DFT results

tetragonal BeLi2H4 (I-4, no. 82) by HSE → calculated direct band gap 6.22 eV
Ruddlesden–Popper Ti2Sr3O7 (I4/mmm, no. 139) by r²SCAN → εs 132.8; vs experimental value: static permittivity 57.9 (ceramic, at 2.5 GHz)
Ag2Mo2O7 (P-1) by r²SCAN with independent particles and HSE06's gap → ε∞ (IPA) 5.58, Abbe number 12.3, variation of the optical absorption onset with polarisation 0.19 eV, maximum theoretical power conversion efficiency (PCE) of a solar absorber layer 500 nm thick 2.8 %, linear absorption coefficient at a wavelength of 589 nm 0.00 per μm
willemite-II Si3N4 by r²SCAN → conduction-band effective mass 0.80 m0; vs experimental value: Si3N4 (amorphous): electron mass 0.5 m_e (film, approximate value)
4H-SnSe2 (P63mc) by r²SCAN → conduction-band effective mass 0.27 m0; vs experimental value: SnSe2 (trigonal, P-3m1): electron mass 0.4 m_e
hexagonal CuCaSi (P-6m2, no. 187) by r²SCAN, for the best-conducting or the mean polarisation → photon energy at which the imaginary part of the interband dielectric function reaches 1 (highest-conductivity polarization or polarization average) 0.60 eV, energy of the first plasmon for the polarisation of highest conductivity or averaged over polarisations 3.26 eV
monoclinic BiCaI (P2_1/m, no. 11) by optB88-vdW → formation enthalpy -1.12 eV per atom
TlFeS2 (P42/mmc) by r²SCAN+rVV10 → calculated density 6.08 g cm⁻³, ΔE vs. competing phases 38 meV/atom, cohesion energy 3.88 eV per atom; vs experimental value: TlFeS2 (raguinite): density 6.4 g/cm³
NaAlBr4 (P212121) by r²SCAN+rVV10 → calculated density 3.42 g cm⁻³, ΔE vs. competing phases -33 meV/atom, cohesion energy 3.26 eV per atom
Sb2O2BrCl (Pm) by HSE → calculated band-gap energy 2.98 eV
monoclinic WAlO4 (C2/m, no. 12), gap: HSE06, wavelength: 589, thickness: 500 by an independent-particle absorption spectrum with spin-orbit coupling (r²SCAN, with HSE06's shift) → calculated SOC-included offset of the absorption edge above Eg 0.07 eV, real part of the complex refractive index at 589 nm including spin-orbit effects 2.43, Δn (589 nm, with SOC) 0.542
orthorhombic KTe3 (Amm2, no. 38) by r²SCAN+rVV10 → formation enthalpy -0.43 eV per atom